CoP, (001) film, about 11 Å thick
functional: PBEsol
lattice constant a: 3.232 Å
lattice constant b: 5.002 Å
mean distance to the nearest neighbour: 2.183 Å
height between the outermost atoms: 10.10 Å

ordered AlAs0.5Sb0.5 (11-20) in R3m, No. 160, slab thickness = 10.6 Å
functional: PBEsol
electron affinity: 4.4 eV